Calculated properties

Compound & Symmetry & Case & Theory & Remark & Activation energy for diffusion including vacancy formation in the tungsten-rich limit [eV] & Activation energy for diffusion including vacancy formation in the carbon-rich limit [eV] \\
\hline
ditungsten carbide (W$_{2}$C) & P$\bar{3}$1m & Fe diffusing by the vacancy mechanism, W sublattice, paired with V_W, rich limits at the elemental references or the onset of spontaneous vacancy formation, other compounds not considered & RPBE on r²SCAN geometries & the same calculation in r2SCAN missed its lab check; diffusion in real samples may be far faster & 3.79 & 3.74 \\
tungsten carbide (WC) & P$\bar{6}$m2 & Cd diffusing by the vacancy mechanism, W sublattice, paired with V_W, rich limits at the elemental references or the onset of spontaneous vacancy formation, other compounds not considered & RPBE on r²SCAN geometries & the same calculation in r2SCAN missed its lab check; diffusion in real samples may be far faster & 9.24 & 8.84 \\